Computed values

ordered InP0.75Sb0.25 [R3m] | r2SCAN | lowest optical phonon at the zone centre (negative if imaginary): 31.60 cm⁻¹
alpha-cristobalite SiO2 [P41212], +1.5% shear strain between [110] and [001] | BKS (force field) | lowest optical phonon at the zone centre (negative if imaginary): 102.2 cm⁻¹
rock-salt TaC, -3% biaxial strain in the (001) plane | r²SCAN+rVV10 | lowest optical phonon at the zone centre (negative if imaginary): 495.0 cm⁻¹
Janus SnSSe | optB88-vdW | lowest optical phonon at the zone centre (negative if imaginary): 134.0 cm⁻¹
CaMg2Bi2 [P-3m1], +1.5% uniaxial strain along [0001] | PBEsol | lowest optical phonon at the zone centre (negative if imaginary): 56.51 cm⁻¹
OsPt2Ni [P4/mmm] | PBEsol | lowest optical phonon at the zone centre (negative if imaginary): 113.9 cm⁻¹
PdIrGeSi [Pm] | SevenNet-0 (machine-learned potential) | lowest optical phonon at the zone centre (negative if imaginary): 53.80 cm⁻¹
quaternary Heusler CrFeCoGa [F-43m] | PET-OMat-S (machine-learned potential) | lowest optical phonon at the zone centre (negative if imaginary): 158.2 cm⁻¹
NbMo [Cmmm], at 16 GPa | MACE-MPA-0 (machine-learned potential) | lowest optical phonon at the zone centre (negative if imaginary): 195.6 cm⁻¹
PbZrO2I2 [P4mm] | SevenNet-0+D3(BJ) (machine-learned potential) | lowest optical phonon at the zone centre (negative if imaginary): 51.45 cm⁻¹
SnMoS4 [P-6m2], +0.75% biaxial strain in the (0001) plane | PBE+D3(BJ) | lowest optical phonon at the zone centre (negative if imaginary): 35.38 cm⁻¹
Mg6Zn2GaN [P4/mmm] | PBE | lowest optical phonon at the zone centre (negative if imaginary): -127.5 cm⁻¹
ordered In0.25Al0.75Sb [Amm2], on the lattice of GaAl3Sb4 | PBEsol | lowest optical phonon at the zone centre (negative if imaginary): 24.66 cm⁻¹
Sn2CGe [R3m] | SevenNet-0 (machine-learned potential) (remark: doubtful: it relaxed to a cell whose proportions differ from the given one's by over 8%) | lowest optical phonon at the zone centre (negative if imaginary): 55.02 cm⁻¹
AgIn [C2/m], -1.5% biaxial strain in the (001) plane | r2SCAN | lowest optical phonon at the zone centre (negative if imaginary): 54.61 cm⁻¹
Ga2AlP2As [P3m1] | GFN1-xTB (tight binding) | lowest optical phonon at the zone centre (negative if imaginary): 54.47 cm⁻¹